Computed values

Within r2SCAN meta-GGA, the S-decorated Σ9 (221)[1-10] symmetric tilt grain boundary in fcc Cu (substituting for Cu, 5.21 solute atoms per nm²) is found to have a shortest sulfur-copper distance of 2.31 Å, a minimum S-S distance of 2.53 Å, a Bader-analysis charge state of the sulfur solute (negative = electrons gained) of -0.63 e and an expansion normal to the boundary relative to the clean boundary of 0.11 Å.